hydroxylated anatase TiO2 (001) facet with 4.7 singly coordinated OH groups per nm², O atom (bonded to 2 O) of intact adsorbed O3, surface coverage 0.78 nm⁻²
functional: r2SCAN+rVV10
remark: the real surface's full reconstruction is left out
shortest bond length O-O: 1.26 Å
longest bond length O-O: 1.27 Å
height above the adsorbate-free surface's top heavy atom: 1.4 Å

(101) surface of α-cristobalite SiO2 with a single-silanol density of 4.9 nm⁻², O atom (in C3H9O5Si; bonded to 2 O) of the adsorbed product of the step O-SiMe(OMe)2* + O3 → O-Si(OMe)2(OOOMe)* (earlier: SiMe(OMe)3 binds at O-H and loses OMe as MeOH), surface coverage 0.61 nm⁻²
functional: r2SCAN+rVV10
remark: the product may have lower forms
shortest bond length O-O: 1.38 Å
longest bond length O-O: 1.52 Å
height above the adsorbate-free surface's top heavy atom: 2.4 Å